DFT results

Calculations on ordered Ta<sub>0.5</sub>Nb<sub>0.5</sub>C in P-6m2 with DFT (PBEsol) yield a C<sub>13</sub> of 144.2 GPa, a C<sub>33</sub> of 762.1 GPa and a C<sub>44</sub> of 66.93 GPa.